Calculated properties

crystal, system, functional, remark, result
Si(100)-(2×1)-H with singly H-terminated dimer atoms, "reaction Si-H* + AlMe3 → Si-AlMe2* + CH4 (ligand exchange on a hydrogen-ended surface), A = 1.18 nm² per surface cell", transition-state theory on HSE06-D3(BJ)//r2SCAN+rVV10, not checked against measurements, "base-10 logarithm of the per-site rate (s⁻¹, per free site) of barrier crossing from the gas at 1 Torr and 100 °C -5.2; base-10 logarithm of the per-site rate (s⁻¹, per free site) of barrier crossing from the gas at 1 Torr and 200 °C -4.1; base-10 logarithm of the per-site rate (s⁻¹, per free site) of barrier crossing from the gas at 1 Torr and 300 °C -3.3; base-10 logarithm of the per-site rate (s⁻¹, per free site) of barrier crossing from the gas at 1 Torr and 400 °C -2.8; log10 of the rate constant in s⁻¹ from the adsorbed state at 100 °C -0.2; log10 of the rate constant in s⁻¹ from the adsorbed state at 200 °C 2.4"
α-cristobalite SiO2(101) slab terminated by 4.9 single Si–OH groups per nm² of surface, "etch step (*O)3SiCl + HCl(g) → (*O)2SiCl2 + *OH (HCl breaking the Si-O back bond), simulation cell of 1.63 nm²", transition-state theory on RPBE//r2SCAN+rVV10, r2SCAN+rVV10 missed its lab check on barriers, "log10 reaction rate (s⁻¹ per free site, from gas, 1 Torr, 25 °C) -29.2; log10 reaction rate (s⁻¹ per free site, from gas, 1 Torr, 250 °C) -15.8; log10 reaction rate (s⁻¹ per free site, from gas, 1 Torr, 600 °C) -8.6"
H-passivated Si(001)-2×1, "reaction SiH3CH3(g) + H* → SiH2CH3* + H2(g) (exchange with a surface group; the two bonds swap partners) at a surface Ge atom next to Si, in-plane supercell area of 2.36 nm²", transition-state theory on rev-vdW-DF2//r2SCAN+rVV10, not checked against measurements, "log10 reaction rate (s⁻¹ per free site, from the gas, 1 Torr, 400 °C) -9.0; log10 reaction rate (s⁻¹ per free site, from the gas, 1 Torr, 600 °C) -6.0; log10 reaction rate (s⁻¹ per free site, from the gas, 1 Torr, 800 °C) -4.2; log10 reaction rate (s⁻¹ per free site, from the gas, 1 Torr, 1000 °C) -2.8; log10 of the rate constant (s⁻¹) for reaction from the adsorbed state at 400 °C -0.5; log10 of the rate constant (s⁻¹) for reaction from the adsorbed state at 600 °C 2.6"
"clean Ge(001)-2×1, strained by −3.0% in its plane", "reaction Si2H6(g) → Si2H5* + H* (dissociative adsorption) at the two atoms of one dimer (bare Ge and bare Ge), 2.41 nm² cell", transition-state theory on rev-vdW-DF2//r2SCAN+rVV10, r2SCAN+rVV10 missed its lab check on barriers, "base-10 logarithm of the per-site rate (s⁻¹, per free site) of barrier crossing from the gas at 1 Torr and 300 °C -0.2; base-10 logarithm of the per-site rate (s⁻¹, per free site) of barrier crossing from the gas at 1 Torr and 400 °C 0.1; base-10 logarithm of the per-site rate (s⁻¹, per free site) of barrier crossing from the gas at 1 Torr and 500 °C 0.3; log10 of the rate constant in s⁻¹ from the adsorbed state at 300 °C 7.9; log10 of the rate constant in s⁻¹ from the adsorbed state at 400 °C 8.6; log10 of the rate constant in s⁻¹ from the adsorbed state at 500 °C 9.1"
otherwise H-covered Si(001)-2×1, "reaction SiHCl3(g) → SiHCl2* + Cl* (dissociative adsorption; SiHCl2 goes to the C atom and Cl to the Si atom) at the two atoms of one dimer (bare Si and bare C), 2.36 nm² cell", transition-state theory on rev-vdW-DF2//r2SCAN+rVV10, r2SCAN+rVV10 missed its lab check on barriers, "base-10 logarithm of the per-site rate (s⁻¹, per free site) of barrier crossing from the gas at 1 Torr and 400 °C 1.8; base-10 logarithm of the per-site rate (s⁻¹, per free site) of barrier crossing from the gas at 1 Torr and 600 °C 1.8; base-10 logarithm of the per-site rate (s⁻¹, per free site) of barrier crossing from the gas at 1 Torr and 800 °C 1.8; base-10 logarithm of the per-site rate (s⁻¹, per free site) of barrier crossing from the gas at 1 Torr and 1000 °C 1.8; log10 of the rate constant in s⁻¹ from the adsorbed state at 400 °C 10.2; log10 of the rate constant in s⁻¹ from the adsorbed state at 600 °C 10.6"
pristine Ti(0001) surface, "etch step CH3F(g) → CH3 (on 3 Ti) + F (on 3 Ti) (CH3F breaking its C-F bond), surface area of 1.19 nm² per cell", transition-state theory on RPBE//r2SCAN+rVV10, not checked against measurements; its electronic state is in doubt; r2SCAN+rVV10's magnetism here may be an artefact, log10 of the rate per empty site in s⁻¹ for gas-phase reactant at 1 Torr crossing the barrier at 25 °C -4.2; log10 of the rate per empty site in s⁻¹ for gas-phase reactant at 1 Torr crossing the barrier at 250 °C -1.0; log10 of the rate per empty site in s⁻¹ for gas-phase reactant at 1 Torr crossing the barrier at 600 °C 1.0
β-phase Si3N4(0001) with surface group densities of 6.0 nm⁻² (NH2) and 6.0 nm⁻² (NH), "reaction N-H* + SiMe3Cl → N-SiMe3* + HCl (first ligand exchange), A = 1.50 nm² per surface cell", transition-state theory on ωB97M-V//r2SCAN+rVV10, r2SCAN+rVV10 missed its lab check on barriers, "base-10 logarithm of the per-site rate (s⁻¹, per free site) of barrier crossing from the gas at 1 Torr and 100 °C -8.8; base-10 logarithm of the per-site rate (s⁻¹, per free site) of barrier crossing from the gas at 1 Torr and 200 °C -7.1; base-10 logarithm of the per-site rate (s⁻¹, per free site) of barrier crossing from the gas at 1 Torr and 300 °C -6.0; base-10 logarithm of the per-site rate (s⁻¹, per free site) of barrier crossing from the gas at 1 Torr and 400 °C -5.2; log10 of the rate constant in s⁻¹ from the adsorbed state at 100 °C -2.7; log10 of the rate constant in s⁻¹ from the adsorbed state at 200 °C 0.2"
(100) HfF4, "ligand transfer F* + SiCl4 → Cl* + SiFCl3, which hands Cl to a top Hf atom (originally bonded to 6 F), surface area of 1.52 nm² per cell", transition-state theory on HSE06-D3(BJ)//r2SCAN+rVV10, r2SCAN+rVV10 missed its lab check on barriers, log10 of the rate per empty site in s⁻¹ for gas-phase reactant at 1 Torr crossing the barrier at 150 °C -3.7; log10 of the rate per empty site in s⁻¹ for gas-phase reactant at 1 Torr crossing the barrier at 250 °C -2.9; log10 of the rate per empty site in s⁻¹ for gas-phase reactant at 1 Torr crossing the barrier at 350 °C -2.4; log10 of the rate constant (s⁻¹) from the adsorbed state at 150 °C 1.9; log10 of the rate constant (s⁻¹) from the adsorbed state at 250 °C 3.7; log10 of the rate constant (s⁻¹) from the adsorbed state at 350 °C 5.0
"fluorinated m-HfO2(-111), F areal density 18.3 × 10¹⁴ cm⁻²", "ligand transfer F* + SOCl2 → Cl* + SOFCl, which hands Cl to a top Hf atom (originally bonded to 5 F and 3 O), surface area of 1.31 nm² per cell", transition-state theory on HSE06-D3(BJ)//r2SCAN+rVV10, "r2SCAN+rVV10 missed its lab check on barriers; a higher saddle may lie on the way; other bonds change too; the barrier may be largely the molecule's release from another site; the products lie above the transition state; the starting site has a lower form; the surface is metastable, as it has a lower form", log10 of the rate per empty site in s⁻¹ for gas-phase reactant at 1 Torr crossing the barrier at 150 °C -1.9; log10 of the rate per empty site in s⁻¹ for gas-phase reactant at 1 Torr crossing the barrier at 250 °C -1.4; log10 of the rate per empty site in s⁻¹ for gas-phase reactant at 1 Torr crossing the barrier at 350 °C -1.0; log10 of the rate constant (s⁻¹) from the adsorbed state at 150 °C 1.5; log10 of the rate constant (s⁻¹) from the adsorbed state at 250 °C 3.7; log10 of the rate constant (s⁻¹) from the adsorbed state at 350 °C 5.3
bare anatase TiO2 (101) slab, "etch step *TiF3 + HF(g) → *TiF3-F + H (on 1 O) (HF splitting its H-F bond; once the site has reacted with 3 HF), surface area of 1.16 nm² per cell", transition-state theory on r2SCAN+rVV10, not checked against measurements; a lower path may exist, log10 of the rate per empty site in s⁻¹ for gas-phase reactant at 1 Torr crossing the barrier at 250 °C 3.7; log10 of the rate per empty site in s⁻¹ for gas-phase reactant at 1 Torr crossing the barrier at 600 °C 3.4; log10 of the rate constant (s⁻¹) from the adsorbed state at 25 °C -1.5; log10 of the rate constant (s⁻¹) from the adsorbed state at 250 °C 5.0; log10 of the rate constant (s⁻¹) from the adsorbed state at 600 °C 8.5
clean GaAs(001)-c(4×4)β surface, "reaction AsH3(g) → AsH2* + H* (dissociative adsorption) at the two atoms of one dimer (bare As and bare As), dimer located midway along its block, lateral cell area 1.28 nm²", transition-state theory on RPBE//r2SCAN+rVV10, r2SCAN+rVV10 missed its lab check on barriers, "base-10 logarithm of the per-site rate (s⁻¹, per free site) of barrier crossing from the gas at 1 Torr and 400 °C -10.0; base-10 logarithm of the per-site rate (s⁻¹, per free site) of barrier crossing from the gas at 1 Torr and 550 °C -7.5; base-10 logarithm of the per-site rate (s⁻¹, per free site) of barrier crossing from the gas at 1 Torr and 700 °C -5.8"
H-terminated Si0.25Ge0.75(001)-(2×1) apart from the reaction site, "reaction SiHCl3(g) → SiHCl2* + Cl* (dissociative adsorption) at the two atoms of one dimer (bare Si and bare Si), A = 2.51 nm² per surface cell", transition-state theory on RPBE//r2SCAN+rVV10, r2SCAN+rVV10 missed its lab check on barriers; one random arrangement of the alloy, "base-10 logarithm of the per-site rate (s⁻¹, per free site) of barrier crossing from the gas at 1 Torr and 300 °C -3.6; base-10 logarithm of the per-site rate (s⁻¹, per free site) of barrier crossing from the gas at 1 Torr and 400 °C -2.9; base-10 logarithm of the per-site rate (s⁻¹, per free site) of barrier crossing from the gas at 1 Torr and 500 °C -2.3"